Calculated properties

Li₂HgSiS₂Se₂ in Fmm2, no. 42 / PET-OMat-S+D3(BJ) (machine-learned potential) / lowest optical phonon at the zone centre (negative if imaginary) 36.51 cm⁻¹
ordered Ga₀.₈Al₀.₂P₀.₄As₀.₆ in Imm2, no. 44 / PET-MAD-S 1.6 (machine-learned potential) / lowest optical phonon at the zone centre (negative if imaginary) 64.74 cm⁻¹